WC predicts that hexagonal ordered Ta<sub>0.5</sub>Nb<sub>0.5</sub>N (space group P-6m2) (-2% uniaxial strain parallel to [0001]) (remark: doubtful) has an electronic density of states near the Fermi level (within about 0.2 eV) of 0.086 states/eV per atom.
PBE predicts that orthorhombic BAl<sub>2</sub>PAs<sub>2</sub> (space group Imm2) has an aggregate compressional wave velocity V<sub>P</sub> of 6.675 km s⁻¹, a transverse elastic wave velocity in the polycrystal of 3.917 km s⁻¹ and a θ<sub>D</sub> from the mean sound velocity of 483.3 K.
r2SCAN gives tetragonal Ti<sub>4</sub>CoNiCu<sub>2</sub> (space group P4mm) ((110) biaxial strain, ε<sub>∥</sub> = +3.6%, ε<sub>⊥</sub> = 0) a net spin moment of 0.17 μ_B/atom.
r2SCAN gives MoHf2C3 (space group P63mc) a net spin moment of 0.18 μ_B/atom.
In the lab, SiO2 (amorphous) shows an electron mass of 0.5 m_e (film, tunnelling effective mass, thermally grown thin oxide, Fowler-Nordheim tunnelling). WC gives tetragonal SiO<sub>2</sub> (space group I-4m2) (biaxially strained by +0.75% in the (100) plane) an electron effective mass of 0.89 m_0.
Experimentally, CaTiO3 (I4/mcm) has a = 5.498, c = 7.783 Å (tetragonal I4/mcm, high-temperature phase, above 1498 K transition). Experimentally, CaTiO3 (orthorhombic phase II, Pnma) has a density of 4.1 g/cm³ (298 K). r2SCAN gives tetragonal CaTiO<sub>3</sub> perovskite a length of lattice vector a of 5.372 Å, a length of lattice vector c of 7.794 Å, a crystal density of 4.014 g/cm³, a mean nearest-neighbour (NN) spacing of 2.046 Å, a minimum first-shell coordination distance d<sub>min</sub> of Ti of 1.949 Å and a longest Ti–neighbour distance in the first coordination sphere of 1.950 Å.
MS2 predicts that SiGe (space group P-6m2) (-1% biaxial strain in the (10-10) plane) has a volume per atom of 21.1 A^3/atom.
PBE gives a two-dimensional crystal of GeBiGaSe<sub>4</sub> (in the unit cell of GeBiSbSe<sub>4</sub>) a mean nearest-neighbour (NN) spacing of 2.634 Å, an out-of-plane distance between the outermost atoms of 10.32 Å and an average nearest-neighbor distance at the 3-coordinate Ga site of 2.538 Å.